Crystal	System	Method	Remark	¹⁷O quadrupole coupling C_Q (eQV_zz/h) [MHz]	Electric field gradient asymmetry parameter
amorphous InGaZnO4 with a low mass density of 4.75 g cm⁻³	O atom (bonded to 2 In and 1 Zn; 3.75 Å from the defect) at an O vacancy holding one H (charge +1; as H on metal; the missing O was bonded to 1 Ga and 3 Zn; nearest metals Ga at 1.7 Å, Zn at 2.0 Å, Zn at 2.3 Å, Zn at 2.6 Å and Ga at 3.8 Å)	r2SCAN	such values missed their lab check; a learned potential made the glass	4.90	0.35